Simulation summary

Q: What does PBE give for InAlPBi (Pm) (remark: doubtful: it includes the strain energy of another functional's geometry)?
A: The formation energy is -0.08 eV per atom.

Task: estimate the SevenNet-l3i5 (machine-learned potential) result for NiCoSi (F4̄3m).
Answer: formation energy -0.12 eV per atom

Task: estimate the PBE result for CuSnPF (P4/mmm).
Answer: formation energy -0.66 eV per atom

Task: estimate the SCAN result for Y3GaC (Pm-3m) (remark: doubtful: it includes the strain energy of another functional's geometry).
Answer: formation energy -0.62 eV per atom